DFT results

PET-OMat-S (machine-learned potential) run on intermetallic CoNiSn2 (Pnnm) finished: bulk modulus B = 112 GPa
MACE-MPA-0 (machine-learned potential) run on Bi2RuFeO6 (R3) (remark: doubtful: the cell's symmetry or starting geometry may have kept it from a lower structure) finished: bulk modulus B = 102 GPa
SevenNet-l3i5 (machine-learned potential) run on Ti3Co3Ge2Si (P-6) finished: bulk modulus B = 156 GPa
DFT-PBEsol run on HfCoSi (F-43m), on the lattice of VCoSi finished: bulk modulus B = 339 GPa
RPBE run on Sn (Pm-3m), at 0.5 GPa finished: bulk modulus B = 47 GPa [observed: Sn (β, I41/amd) at ambient pressure: bulk modulus = 58 GPa]
MACE-MPA-0 (machine-learned potential) run on TiTaRu2 (P4/mmm) finished: bulk modulus B = 225 GPa
SevenNet-l3i5 (machine-learned potential) run on ordered In0.5Al1.5O3 (R-3), on the lattice of GaAl3O6 finished: bulk modulus B = 233 GPa
GFN1-xTB (tight binding) run on In5Al2N7 (C2) finished: bulk modulus B = 81 GPa
DFT-PBE run on Heusler Ni2MgIn (Fm-3m) finished: bulk modulus B = 105 GPa
PET-OMat-S (machine-learned potential) run on ordered PtCoGe0.5Si1.5 (Pm) finished: bulk modulus B = 171 GPa
PET-MAD-S 1.6 (machine-learned potential) run on intermetallic AgCu2Al (F-43m) finished: bulk modulus B = 125 GPa
DFT (r2SCAN) run on ordered AlAs0.5P0.5 (P3m1) finished: bulk modulus B = 83 GPa
optB86b-vdW run on 3C-AlN finished: bulk modulus B = 199 GPa [observed: AlN (P63mc): bulk modulus = 205 GPa]
DFT (LDA) run on ordered Ba0.5Sr0.5TiO3 (Fm-3m) finished: bulk modulus B = 198 GPa
MACE-MPA-0 (machine-learned potential) run on scandium bismuth oxide Sc3BiO6 (R-3), R3 order with 12% unlike pairs finished: bulk modulus B = 137 GPa
DFT (LDA) run on CsAlF4 (I-4m2) finished: bulk modulus B = 33 GPa